amorphous HfO2 with 6.7 OH/nm², reaction [C6H6N]* + HfI4 → I* + [C6H6N]HfI3 at a full inhibitor layer of aniline (bound by aniline + OH* → C6H6N* + H2O; 4.2 per nm²), 1.19 nm² surface unit cell, gas-phase pressure of 10 Pa by transition-state theory on HSE06-D3(BJ)//r2SCAN+rVV10 (remark: not checked against measurements; from a constrained structure, not a true saddle; one patch of a glass that a learned potential made; with estimated vibrations) -> Arrhenius activation energy of the reaction from the adsorbed state (250 °C) 1.26 eV, log10 of the rate constant of the reaction from the adsorbed state in s⁻¹ (250 °C) -0.1, log10 of the reverse rate constant in s⁻¹ (250 °C) -0.5, log10 of the reaction probability per collision (250 °C) -10.8
amorphous Si3N4 with 4.3 NH2 and 4.3 NH per nm², reaction N-H* + Ru(EtCp)(dmpd) → N-Ru(EtCp)* + Hdmpd (Ru(EtCp)(dmpd) = (2,4-dimethylpentadienyl)(ethylcyclopentadienyl)ruthenium) at a full inhibitor layer of acetylacetone (enol) (bound by Hacac + NH2* → C5H7O2* + NH3; 3.4 per nm²), 1.16 nm² cell, gas at 10 Pa by transition-state theory on rev-vdW-DF2//r2SCAN+rVV10 (remark: not checked against measurements; from a constrained structure, not a true saddle; its edge-sharing tetrahedra may be unusually reactive; one patch of a glass that a learned potential made; other bonds change too; the slab has a lower form; with estimated vibrations) -> Arrhenius activation energy of the reaction from the adsorbed state (250 °C) 6.04 eV, log10 of the rate constant of the reaction from the adsorbed state in s⁻¹ (250 °C) -43.9, log10 of the reaction probability per collision (250 °C) -57.6
clean W(110) surface, reaction Mo(cht)(CO)3 → C10H7MoO3* + H* (by C-H scission; Mo(cht)(CO)3 = tricarbonyl(cycloheptatriene)molybdenum) at a full inhibitor layer of aniline (bound by aniline → C6H6N* + ½ H2; 2.0 per nm²), less one molecule per cell,, 1.48 nm² surface unit cell, gas-phase pressure of 10 Pa by transition-state theory on optB88-vdW//r2SCAN+rVV10 (remark: not checked against measurements; with estimated vibrations) -> Arrhenius activation energy of the reaction from the adsorbed state (250 °C) 0.29 eV, log10 of the rate constant of the reaction from the adsorbed state in s⁻¹ (250 °C) 10.3, log10 of the reverse rate constant in s⁻¹ (250 °C) 4.1, log10 of the reaction probability per collision (250 °C) 0.0
methylated amorphous SiO2 (a model of SiOCH), with 2.8 Si-CH3 and 1.4 OH per nm², reaction O-H* + WCl5 → O-WCl4* + HCl, 1.45 nm² cell, gas at 10 Pa by transition-state theory on optB88-vdW//r2SCAN+rVV10 (remark: r2SCAN+rVV10 missed its lab check on sticking probabilities; one patch of a glass that a learned potential made; the slab may have a lower form) -> Arrhenius activation energy of the reaction from the adsorbed state (250 °C) 0.46 eV, log10 of the rate constant of the reaction from the adsorbed state in s⁻¹ (250 °C) 8.0, log10 of the reverse rate constant in s⁻¹ (250 °C) 8.5, log10 of the reaction probability per collision (250 °C) -1.5
O-covered TiN(111) (1 ML O in the sites the next N layer would occupy), 1/3 of the O carrying H, reaction O-H* + Ru(tmm)(CO)3 → O-Ru(CO)3(tmm·H)* (Ru(tmm)(CO)3 = tricarbonyl(trimethylenemethane)ruthenium), 0.93 nm² surface unit cell, gas-phase pressure of 10 Pa by transition-state theory on optB88-vdW//r2SCAN+rVV10 (remark: r2SCAN+rVV10 missed its lab check on sticking probabilities; a structure isn't fully relaxed; the saddle may be that of another motion) -> Arrhenius activation energy of the reaction from the adsorbed state (250 °C) 1.40 eV, log10 of the rate constant of the reaction from the adsorbed state in s⁻¹ (250 °C) -0.5, log10 of the reverse rate constant in s⁻¹ (250 °C) -0.3, log10 of the forward rate per site in s⁻¹, ignoring the reverse reaction (250 °C) -6.9
bare Ru(0001), reaction butanal → C4H7O* + H* (by C-H scission), 1.01 nm² cell, gas at 10 Pa by transition-state theory on rev-vdW-DF2//r2SCAN+rVV10 (remark: this method missed its lab check on sticking probabilities) -> Arrhenius activation energy of the reaction from the adsorbed state (250 °C) 0.04 eV, log10 of the rate constant of the reaction from the adsorbed state in s⁻¹ (250 °C) 12.6, log10 of the reverse rate constant in s⁻¹ (250 °C) 6.9, log10 of the reaction probability per collision (250 °C) 0.0
model native oxide of Cu: Cu2O(100), bridging OH coverage 5.6 per nm², reaction O-H* + HfCl4 → O-HfCl3* + HCl at a full inhibitor layer of 3-hexyne (bound by hexyne + H* → C6H11*; 2.8 per nm²), less one molecule per cell,, 1.43 nm² surface unit cell, gas-phase pressure of 10 Pa by transition-state theory on r2SCAN+rVV10 (remark: not checked against measurements; an unconfirmed saddle; other bonds change too; with estimated vibrations) -> Arrhenius activation energy of the reaction from the adsorbed state (250 °C) 0.21 eV, log10 of the prefactor of the reaction from the adsorbed state in s⁻¹ (250 °C) 13.1, log10 of the rate constant of the reaction from the adsorbed state in s⁻¹ (250 °C) 11.1, log10 of the reverse rate constant in s⁻¹ (250 °C) 12.2, log10 of the reaction probability per collision (250 °C) 0.0
amorphous Al2O3 with 7.2 OH/nm², reaction [C8H17S]* + Mo(CO)6 → [C8H17S]Mo(CO)5* + CO at a full inhibitor layer of 1-octanethiol (bound by OctSH + OH* → C8H17S* + H2O; 4.5 per nm²), 1.11 nm² surface unit cell, gas-phase pressure of 10 Pa by transition-state theory on ωB97M-V//r2SCAN+rVV10 (remark: not checked against measurements; a higher saddle may lie on the way; an unconfirmed saddle; one patch of a glass that a learned potential made; the slab has a lower form; with estimated vibrations) -> Arrhenius activation energy of the reaction from the adsorbed state (250 °C) 2.54 eV, log10 of the rate constant of the reaction from the adsorbed state in s⁻¹ (250 °C) -12.2, log10 of the reverse rate constant in s⁻¹ (250 °C) 11.7, log10 of the reaction probability per collision (250 °C) -24.7
bare Cu(111), reaction [C5H4N]* + Hf(MeCp)2Me(OMe) → Me* + [C5H4N]Hf(MeCp)2(OMe)* (Hf(MeCp)2Me(OMe) = methoxo(methyl)bis(methylcyclopentadienyl)hafnium) at a full inhibitor layer of pyridine (bound by pyridine → C5H4N* + ½ H2; 4.7 per nm²), less one molecule per cell,, 1.48 nm² cell, gas at 10 Pa by transition-state theory on r2SCAN+rVV10 (remark: not checked against measurements; from a constrained structure, not a true saddle; with estimated vibrations) -> Arrhenius activation energy of the reaction from the adsorbed state (250 °C) 2.76 eV, log10 of the prefactor of the reaction from the adsorbed state in s⁻¹ (250 °C) 12.7, log10 of the rate constant of the reaction from the adsorbed state in s⁻¹ (250 °C) -13.9, log10 of the reaction probability per collision (250 °C) -24.1
amorphous-like RuO2 layer on Ru(0001) with 3.8 surface OH per nm² (modelling Ru's native oxide), reaction [C6H6N]* + HfCl4 → Cl* + [C6H6N]HfCl3 at a full inhibitor layer of aniline (bound by aniline + OH* → C6H6N* + H2O; 3.8 per nm²), 1.57 nm² surface unit cell, gas-phase pressure of 10 Pa by transition-state theory on rev-vdW-DF2//r2SCAN+rVV10 (remark: not checked against measurements; from a constrained structure, not a true saddle; its electronic state is in doubt; one patch of a glass that a learned potential made; the products lie above the transition state; with estimated vibrations) -> Arrhenius activation energy of the reaction from the adsorbed state (250 °C) 1.01 eV, log10 of the rate constant of the reaction from the adsorbed state in s⁻¹ (250 °C) 3.4, log10 of the reaction probability per collision (250 °C) -12.7